First-principles data

Task: estimate the r²SCAN result for the (F_{O}–Al_{Sc}) defect complex in bixbyite Sc2O3 (charge +1, C1 symmetry, atom: the defect's F, with 3 Sc, 1 Al and 3 O as neighbours).
Answer: single-atom (Einstein) wavenumber (stiffest axis, with all other atoms held) 375 cm-1, single-atom (Einstein) wavenumber (middle axis, with all other atoms held) 299 cm-1 and single-atom (Einstein) wavenumber (softest axis, with all other atoms held) 196 cm-1

Task: estimate the r²SCAN result for the (F_{C}–C_{Si}) defect complex in 4H-SiC (4H polytype, charge +2, Cs symmetry, atom: the defect's F, with 2 Si as neighbours).
Answer: single-atom (Einstein) wavenumber (stiffest axis, with all other atoms held) 309 cm-1, single-atom (Einstein) wavenumber (middle axis, with all other atoms held) 261 cm-1 and single-atom (Einstein) wavenumber (softest axis, with all other atoms held) 226 cm-1

Task: estimate the r²SCAN result for a Cl_{O} center in α-Al2O3 (charge +1, C2 symmetry, atom: the defect's Cl, with 4 Al and 2 O as neighbours).
Answer: single-atom (Einstein) wavenumber (stiffest axis, with all other atoms held) 485 cm-1, single-atom (Einstein) wavenumber (middle axis, with all other atoms held) 414 cm-1 and single-atom (Einstein) wavenumber (softest axis, with all other atoms held) 280 cm-1

Task: estimate the r²SCAN result for B on Ga's site next to interstitial N in wurtzite GaN (space group P63mc) (charge -1, Cs symmetry, atom: the defect's N, with 1 B, 1 N and 1 Ga as neighbours).
Answer: single-atom (Einstein) wavenumber (stiffest axis, with all other atoms held) 1001 cm-1, single-atom (Einstein) wavenumber (middle axis, with all other atoms held) 724 cm-1 and single-atom (Einstein) wavenumber (softest axis, with all other atoms held) 266 cm-1

Task: estimate the HSE06 at r2SCAN's lattice result for the (N_{C}–Mg_{C}) defect complex in diamond (C) (charge -1, C3v symmetry, atom: the defect's N, with 3 C and 1 Mg as neighbours).
Answer: single-atom (Einstein) wavenumber (stiffest axis, with all other atoms held) 950 cm-1

Q: What does r²SCAN give for the (Zr_{Al}–O_{N}) defect complex in w-AlN (charge -1, Cs symmetry, atom: the defect's O, with 3 Al and 1 Zr as neighbours)?
A: The single-atom (Einstein) wavenumber (stiffest axis, with all other atoms held) is 719 cm-1, the single-atom (Einstein) wavenumber (middle axis, with all other atoms held) is 580 cm-1 and the single-atom (Einstein) wavenumber (softest axis, with all other atoms held) is 450 cm-1.

Task: estimate the r²SCAN result for a vacancy of Sb next to interstitial H in zinc-blende GaSb (space group F-43m) (charge 0, Cs symmetry, atom: the defect's H, with 1 Ga as neighbours).
Answer: single-atom (Einstein) wavenumber (stiffest axis, with all other atoms held) 1811 cm-1, single-atom (Einstein) wavenumber (middle axis, with all other atoms held) 478 cm-1 and single-atom (Einstein) wavenumber (softest axis, with all other atoms held) 473 cm-1

Task: estimate the r²SCAN result for the (Sc_{Hf}–C_{O}) defect complex in ordered Hf0.5Zr0.5O2 (space group Pc, monoclinic) (polar orthorhombic phase, Hf and Zr in alternate (001) planes, charge +2, at a 3-fold site of O, C1 symmetry, atom: the defect's C, with 2 O, 1 Zr, 1 Sc and 1 Hf as neighbours).
Answer: single-atom (Einstein) wavenumber (stiffest axis, with all other atoms held) 950 cm-1, single-atom (Einstein) wavenumber (middle axis, with all other atoms held) 758 cm-1 and single-atom (Einstein) wavenumber (softest axis, with all other atoms held) 486 cm-1